Computed values

a-InGaZnO (In:Ga:Zn = 1:3:6), O atom (neighbours Zn at 1.98 Å (which has 4 O), Zn at 1.99 Å (4 O), Zn at 2.03 Å (5 O), In at 2.08 Å (4 O); 1.53 Å from the defect) at an O vacancy (charge +1; the missing O was bonded to 1 In, 1 Ga and 2 Zn; nearest metals Ga at 1.8 Å, In at 2.0 Å, Zn at 2.1 Å, Zn at 2.1 Å and Zn at 3.5 Å) by HSE06 on r2SCAN geometries (remark: a learned potential made the glass; this form is never the stable one in HSE06) -> net s spin on the atom (in its PAW sphere) 0.009 electrons, net p spin on the atom (in its PAW sphere) 0.050 electrons
a-Ga-Zn-O (cation ratio Ga:Zn = 2:1), Zn atom (bonded to 4 O; 3.80 Å from the defect) at an O vacancy (charge 0; the missing O was bonded to 3 Ga; nearest metals Ga at 1.4 Å, Ga at 1.6 Å, Ga at 2.3 Å, Zn at 3.2 Å and Ga at 3.3 Å) by r²SCAN (remark: not checked against measurements; a learned potential made the glass; with the core hole its sign may differ) -> initial-state Zn 1s binding-energy shift (relative to its element's mean in the defect-free film) -0.06 eV, initial-state Zn 1s binding-energy shift (relative to the same atom without the defect) 0.03 eV
water-solvated [Ni(C₂H₆O₇P₂)(H₂O)₄] complex, octahedral, triplet, ligand bound by 2 phosphoryl O, protonated at alcohol O and phosphoryl O ×2; ligand, in any protonation state: 1-hydroxyethane-1,1-diphosphonate by B3LYP-D4/C-PCM with 12 explicit outer waters -> mean bond length from Ni to the ligand's phosphoryl O 2.087 Å, mean bond length from Ni to water 2.107 Å, number of hydrogen bonds donated to the outer waters 7, number of hydrogen bonds accepted from the outer waters 7
electron-impact cracking of IrF₃Cl gas to IrF₃⁺ + Cl + 2e⁻ by B2GP-PLYP-D3(BJ)//ωB97X-D3(BJ) (remark: not checked against measurements; includes a large, rough spin-orbit shift; a ground state's spin is unsure) -> thermochemical threshold energy at 0 K 13.63 eV
electron-impact cracking of WClBr₃ gas to WClBr₂⁺ + Br + 2e⁻ by r2SCAN-D4//ωB97X-D3(BJ) (remark: not checked against measurements; a ground state's spin is unsure) -> thermochemical threshold energy at 0 K 11.34 eV
single Sb-for-Al substitution 2.2 Å under the mixed Al–Ir termination of IrAl(110) by rev-vdW-DF2 -> height of Sb above the clean surface's top atoms -2.12 Å, displacement of Sb from the lattice site 0.12 Å, distance from Sb to the nearest Ir 2.56 Å, distance from Sb to the nearest Al 3.04 Å, Bader charge of Sb 0.90 e, largest displacement of a host atom 0.23 Å
Ti(C₂H₄)I₃(a) → TiI₃(a) + C₂H₄(a) at the Al-terminated Al₃Ti(110) surface by optB88-vdW//rev-vdW-DF2 (remark: the same calculation in rev-vdW-DF2 missed its lab check; the program warned about an electronic state) -> activation barrier from the adsorbed reactant 0.37 eV
NHNH(ads) → NHN(ads) + H(ads) on ε-TaN(101̄1) (N termination) by rev-vdW-DF2 (remark: not checked against measurements) -> reaction energy (each species adsorbed separately) -0.40 eV
O₂/Ti₅Si₃(0001) with mixed Si/Ti termination by RPBE//rev-vdW-DF2 (remark: the same calculation in rev-vdW-DF2 missed its lab check; its magnetic state may differ from rev-vdW-DF2's; the program warned about an electronic state; some starts fell apart, so it may be short-lived) -> adsorption energy (negative if bound) -1.82 eV, formation energy (against H2O(g) and H2(g)) 2.90 eV
HCN* → CH* + N* on Rh(111) by optB88-vdW//rev-vdW-DF2 (remark: not checked against measurements) -> reaction energy (each species adsorbed separately) -0.66 eV
an O vacancy near the interface of SiO2 on Si0.75Ge0.25(001) strained to Si, 2.1 Å into the amorphous SiO2 from interface 2, at a site bonded to 2 Si, Fermi level at the VBM of Si0.75Ge0.25, against O2 molecules by r²SCAN (remark: one site in one model; not checked against measurements) -> formation energy (charge +2) 9.57 eV, formation energy (charge +1) 8.60 eV, formation energy (charge 0) 6.10 eV
dissociation of SiH₃SiH₂* into SiH₃* and SiH₂* on the Co/Si-terminated CoSi(100) surface precovered with 12.8 Si atoms per nm², 1.17 nm² surface supercell by r2SCAN+rVV10//rev-vdW-DF2 (remark: the same calculation in rev-vdW-DF2 missed its lab check on clean surfaces' barriers; the slab's lower magnetic state isn't used) -> activation barrier from the adsorbed reactant 0.97 eV, reverse activation barrier from the separately adsorbed products 1.24 eV, energy of the transition state less that on the clean surface, both relative to the gas 2.86 eV
Hf₂CoP (space group P2₁/m, monoclinic), geometry optimized at the r²SCAN level, axis convention b < a < c by PBEsol + Boltzmann transport with a constant mean free path (remark: the same calculation in r2SCAN missed its lab check) -> ordinary weak-field Hall coefficient at 295 K (negative if electron-like) (averaged over directions) 0.509 ×10⁻¹⁰ m³/C
SiFBrI + F channel of gas-phase SiF₂BrI dissociation by PBE0-D3(BJ)//ωB97X-D3(BJ) (remark: not checked against measurements) -> bond dissociation energy at 0 K 6.25 eV
a-InGaZnO (In:Ga:Zn = 4:1:1), O atom (bonded to 4 In at 2.11 to 2.31 Å), pristine, quenched model 2 by HSE06 on r2SCAN geometries (remark: such values missed their lab check; a learned potential made the glass) -> quadrupole coupling C_Q of ¹⁷O -2.37 MHz
an isolated pair of neutral Fe and Ag atoms, lowest electronic state found, relative to the separate atoms by scalar-relativistic CCSD(T) (remark: not checked against measurements) -> interaction energy (0.7 Å apart) 569.6 eV, interaction energy (0.8 Å apart) 332.6 eV, interaction energy (0.9 Å apart) 203.8 eV, interaction energy (1 Å apart) 129.2 eV, interaction energy (1.1 Å apart) 83.63 eV, interaction energy (1.2 Å apart) 54.28 eV
O⁻ formation via the gas-phase ion-pair process IrO + e → O⁻ + Ir⁺ + e by PBE0-D3(BJ)//ωB97X-D3(BJ) (remark: not checked against measurements; a ground state's spin is unsure) -> thermochemical threshold energy at 0 K 12.06 eV
initially bare Si(100), with buckled dimers (p(2×2)), after adsorbing 5.1 HBr per nm², 1.18 nm² cell by r2SCAN+rVV10 (remark: a rebuilt layer, which a real surface needn't reach) -> mean Bader charge before the modification (surface Si bonded to 1 Br of the added atoms) -0.02 e, mean Bader charge after the modification (surface Si bonded to 1 Br of the added atoms) 0.62 e, mean length of the intact back bonds to Si before the modification (surface Si bonded to 1 Br of the added atoms) 2.352 Å, mean length of the intact back bonds to Si after the modification (surface Si bonded to 1 Br of the added atoms) 2.380 Å
Cd-doped monoclinic ZrO₂ (P21/c) with Cd on 9.38% of cation sites and charge-compensating vacancies on 4.69% of O sites, relaxed lattice parameters and positions (zero stress), one Zr₂₉Cd₃O₆₁ SQS, no configurational averaging by r²SCAN (remark: not checked against measurements) -> mean optical permittivity 4.75
palladium (space group Fm3̄m, cubic), solute element Cd at the (111)-oriented free surface, 13.4 Å terraces separated by type-A steps on unreconstructed (557), with one Cd atom adsorbed in a threefold fcc terrace hollow for every 8.2 Å of step by GGA-PBEsol (remark: not checked against measurements; on a coarse k-mesh) -> energy above its best site as an adatom on the terrace 0.02 eV
CN adsorbed on Ru(10-11) by RPBE//rev-vdW-DF2 (remark: the same calculation in rev-vdW-DF2 missed its lab check) -> formation energy (against CH4(g), NH3(g) and H2(g)) 1.79 eV
H interstitial in amorphous In-Ga-Zn-O (In:Ga:Zn = 2:1:2), mean for oxygen sites bound to 4 In by r²SCAN (remark: a learned potential made the glass; not checked against measurements) -> energy relative to the average O site (charge +1) 0.35 eV
reaction of Al(CH₃CH(CH₂)CH₃)3* with Ta(CH₃)₃Cl₂* to form Al(CH₃CH(CH₂)CH₃)3Cl* and Ta(CH₃)₃Cl* on Al-terminated Al₃Ta(110) by harmonic transition-state theory on r2SCAN+rVV10//rev-vdW-DF2 (remark: the same calculation in rev-vdW-DF2 missed its lab check on barriers) -> log10 of the backward rate constant in s⁻¹ (300 °C, per site at unit coverages) -2.1
aqueous oxidation of the Si-Si bond of Si(SiH3)(CH3)(OH)-SiH3 (a cluster model of silicon with carbon) by H2O2, 3 additional explicit water molecules, 1 M etchant, stepwise oxidation by LC-ωPBE-D3(BJ)/SMD//B3LYP-D4 (remark: this method missed its lab check) -> Gibbs energy barrier at 25 °C (largest rise from the reactants or any minimum reached first) 142.1 kJ/mol, log10 of the Eyring rate per bond in s⁻¹ (25 °C, 1 mol/L of etchant) -12.1